Simulation summary

the study of a defect in DD-RSH-CAM (with r²SCAN's lattice and size correction) run on AlNbO3 (space group P-6m2), point defect H_i finished: depth of the defect donor level below the conduction band edge (DD-RSH-CAM functional) = 1.11 eV, defect acceptor ionization energy EA − EV from DD-RSH-CAM = 0.96 eV, deepest defect level from the nearest band edge (DD-RSH-CAM) = 0.96 eV, DD-RSH-CAM defect formation energy of the +1 hydrogen interstitial at the valence band edge (relative to gaseous H2) = 1.39 eV